Computed values

[hybrid DFT (HSE06)] Ni₅Rh₄Fe₄ (P1̄): density of states within about 0.4 eV of the Fermi level = 0.330 states/eV per atom, spin polarisation near the Fermi level = -35.11 %, largest spin moment on one atom = 3.513 μB
[mBEEF] CsCl-type AlPd, Hg-on-Al substitution, 1 out of 16: density of states within about 0.4 eV of the Fermi level = 0.310 states/eV per atom
[r2SCAN+SOC] Ba5Al5Si (P-6m2), La substituting for Ba (5-fold site), 1 in 15: density of states within about 0.4 eV of the Fermi level = 0.377 states/eV per atom
[optB88-vdW] Al₃AgNi₂ (P3m1), Cu-on-Ni substitution (6-fold site), 1 out of 8: density of states within about 0.4 eV of the Fermi level = 0.492 states/eV per atom